Simulation summary

## InGeGaTe3 (P3m1)
r2SCAN results
density of states within about 0.4 eV of the Fermi energy: 0.366 states/eV per atom

## Hf3STe5 (P3m1)
HSE06+D3(BJ) results
density of states within about 0.4 eV of the Fermi energy: 0.115 states/eV per atom

## cubic IrNi₇ (#225), In_Ir, site fraction 1/4
rev-vdW-DF2 results
density of states within about 0.4 eV of the Fermi energy: 1.518 states/eV per atom
spin polarisation near the Fermi level: -45.18 %
maximum site-projected spin moment: 0.790 μB

## rhombohedral CaCu₂Al (#166), Cuᵢ×, periodic cell with 32 atoms
HISS results
density of states within about 0.4 eV of the Fermi energy: 0.326 states/eV per atom

## Cs2In2As2O (C2/m), (110) surface, 12.1 Å film
HSE12 results
VBM depth below vacuum: 3.76 eV

## tetragonal KNaLa₂Sn₄O₁₂ (#139)
PBEsol results
enthalpy of formation: -2.21 eV atom⁻¹

## La8AuZn2 (C2/m), (010) surface, 7.8 Å film
HSE06 results
remark: doubtful: it includes the strain energy of another functional's geometry
specific surface energy: 0.81 J/m^2

## tetragonal La₂AlGe₂ (#127), V_Ge×, periodic cell with 30 atoms
r2SCAN results
mean outward displacement of first-shell atoms from the defect site: -0.009 angstrom
largest displacement of a host atom: 0.146 angstrom

## orthorhombic CoZnSn (#40)
MACE-MPA-0 (machine-learned potential) results
remark: without LO-TO splitting
ω_max(Γ): 255 1/cm

## titania (TiO₂), (001) surface slab, film thickness ~7 Å
PBEsol results
VBM depth below vacuum: 5.70 eV

## tetragonal Pd₅Ni₂ (#139), (100) surface plane, 4.0 Å slab
PBEsol+DMFT results
largest persistent d-electron local moment in the paramagnet: 0.811 μB
max. instantaneous d moment: 1.059 μB

## trigonal GaBiSe₂Te (#156)
r²SCAN+D3(BJ) results
density of states within about 0.4 eV of the Fermi energy: 0.080 states/eV per atom

## Cr₈Ru₅, (101̄1) surface slab, ~8 Å thick, outermost Cr replaced by Fe
PBEsol results
magnetic moment per atom: 0.14 μ_B/atom

## vanadium aluminum carbide MAX phase (#194), Ge_C, site fraction 1/8
r2SCAN results
energy of substitution: 5.25 eV

## Al3Ga2N3As2 (C2)
r2SCAN results
V/N: 14.8 Å^3/atom

## monoclinic Ca₂Pd₆Sb (#12), Au_Pd (10-fold site), site fraction 1/24
rMS-RPBEl results
remark: doubtful: it includes the strain energy of another functional's geometry
energy of substitution: 0.03 eV

## orthorhombic Rb₂Cs₂Au₈As₃P (#21)
r2SCAN results
calculated band gap: 1.31 eV

## monoclinic TaWSi₄ (#12), Ge_Si (next to 5 Si, 4 Ta and 1 W), site fraction 1/24
HSE06 results
density of states within about 0.4 eV of the Fermi energy: 0.204 states/eV per atom

## hexagonal Ta₉Co₂S₆ (#189), Fe_Co, site fraction 1/4
OFR2 results
density of states within about 0.4 eV of the Fermi energy: 0.517 states/eV per atom

## rhombohedral Sr₃Ta₂O₈ (#166)
mBEEF results
remark: doubtful
mh* (harmonic average over directions): 2.400 m₀

## orthorhombic lithium metathiogermanate (Li₂GeS₃) (#44)
PBEsol+D3(BJ) results
V/N: 19.3 Å^3/atom

## monoclinic MoWSi₃C₅ (#8)
MACE-MPA-0 (machine-learned potential) results
V/N: 11.5 Å^3/atom

## trigonal Zr₂O (#164), Oᵢ×, in the oxygen-rich limit, using a cell of 27 atoms
HSE06 results
remark: doubtful: it includes the strain energy of another functional's geometry
formation energy E_f: -5.45 eV

## monoclinic In₃Ga₃N₂As₄ (#8), O_N, site fraction 1/6
SevenNet-0 (machine-learned potential) results
energy of substitution: -2.55 eV